Simulation summary

Task: estimate the HSE06 ΔSCF on r²SCAN geometries result for an O atom (neighbours Ga at 1.92 Å (which has 3 O), Zn at 2.03 Å (4 O), In at 2.23 Å (5 O), In at 2.33 Å (5 O); 2.68 Å from the defect) at interstitial H (charge -1; as H on metal; nearest metals Ga at 1.6 Å, In at 2.2 Å, Zn at 3.5 Å, Zn at 3.8 Å and In at 4.0 Å) in amorphous InGaZnO4 of low density (4.75 g/cm³) (remark: not checked against measurements; a learned potential made the glass; usually not the lowest form at this charge; without the cell's charged background, about 0.2 eV higher per unit of positive charge).
Answer: O 1s BE shift vs. mean O BE of the defect-free film -0.07 eV